| compound | space group | case | theory | result |
|---|---|---|---|---|
| Mn5O8 | C2/m, monoclinic | gap: HSE06, wavelength: 193, thickness: 500 | r2SCAN+U with independent particles and HSE06's gap, where absorption reaches 1 per μm | photon energy at which absorption reaches 1 per μm 2.48 eV |
| CdZn2Se3 | Cc, monoclinic | - | an independent-particle absorption spectrum (r2SCAN, shifted to HSE06's gap) | photon energy at which absorption reaches 1 per μm 2.10 eV; long-wave birefringence by independent particles 0.012; spread of the onset of absorption between polarisations 0.02 eV; long-wave refractive index by independent particles 2.47; electronic permittivity by independent particles 6.12; limiting solar efficiency of a film 50 nm thick 7.6 % |